First-principles data

cubic InP (F-43m), Rh atom occupying an In lattice site; HSE06 hybrid DFT (remark: less sure for a partly filled d or f shell; a charge may not be stable); double donor level (2+/+) above E_v: 0.08 eV; double donor level (2+/+) below E_c: 1.33 eV
gaseous GaMe2(NMe2)⁻, doublet, anion of: (dimethylamido)dimethylgallium; ωB97X-D3(BJ) (remark: the ion is at best metastable); Hirshfeld charge on Ga: 0.08 e; Hirshfeld fragment charge per coordinated methyl group: -0.32 e; sum of Hirshfeld atomic charges in the dimethylamido ligand: -0.43 e; Hirshfeld spin population on the Ga atom: 0.69; Hirshfeld spin population ρ_spin of each coordinated methyl group: 0.1; Hirshfeld spin population on the dimethylamido ligand: 0.11